| Formula | System | Theory | ⁶⁹Ga quadrupolar coupling constant C$_Q$ [MHz] | net spin within the atom's Voronoi cell [electrons] |
|---|---|---|---|---|
| hexagonal gallium(III) nitride | complex formed by a manganese dopant on a gallium site and a nitrogen self-interstitial, charge -1, spin 2, about Cs symmetry, nucleus: Ga with 4 N at 1.92 to 1.96 Å, 3.07 Å from the atom with the most spin, mean of 2 alike | DD-PBE0 on HSE06 geometries | -10.6 | 0.007 |
| monoclinic gallium(III) oxide | complex formed by a beryllium dopant on a gallium site and a germanium dopant on a gallium site, charge +1, spin 1/2, on the Ga site with 4 O at a mean 1.84 Å and the Ga site with 4 O at a mean 1.84 Å, about C1 symmetry, nucleus: Ga with 6 O at 1.94 to 2.09 Å, 4.17 Å from the atom with the most spin | DD-PBE0 on HSE06 geometries | 9.50 | 0.000 |